aqueous species In(NH2OH)3(H2O)3³⁺, octahedral, singlet, ligand bound by 3 O on N, protonated at amine N ×3; ligand, in any protonation state: hydroxylamine by ωB97M-V/SMD//B3LYP-D4 with no outer waters -> HOMO energy -11.140 eV, LUMO level (possibly a diffuse orbital) 0.013 eV, solvation energy from a continuum solvent model -1767.9 kJ/mol, dipole moment in the center-of-mass frame 10.00 D
anti-post-perovskite NPV3, (011) top surface, current along [100], single crystal with fully diffuse surfaces by r2SCAN + a Boltzmann size-effect model (remark: not checked against measurements; its bulk resistivity comes from a calculation that missed its lab check; the mean free path is too short for Boltzmann transport to be reliable) -> resistivity of a 5 nm wide square wire at 295 K 76.5 μΩ cm, resistivity of a 10 nm wide square wire at 295 K 66.7 μΩ cm, resistivity of a 20 nm wide square wire at 295 K 62.0 μΩ cm